According to DFT (PBEsol), Br substituting for S (site 2 of 4) in Y5S7 in C2/m (1 in 21) has a substitution energy of 0.80 eV.